Ti8C3N [P63mc] | r2SCAN | absorption cross section per unit volume of a small sphere in water from 400 to 700 nm 17 μm²/μm³ | absorption cross section per unit volume of a small sphere in water from 700 to 1350 nm 5.4 μm²/μm³
RuCa3 [#62] | r2SCAN | DOS(E_F) 0.58 per eV per atom
Pd3ZnIn2 [P4/mmm] | r2SCAN | shear modulus μ 36.0 GPa | Young's modulus (Y) 99.6 GPa | Poisson's ratio σ 0.38 | density ρ 10.5 g cm⁻³ | bulk modulus (K) 142 GPa | universal anisotropic index 3.1
Sr4Al3Sn [Pmm2] | r2SCAN | average partial charge on strontium by Bader partitioning 1.31 e | average partial charge on aluminum by Bader partitioning -1.07 e | average partial charge on tin by Bader partitioning -2.03 e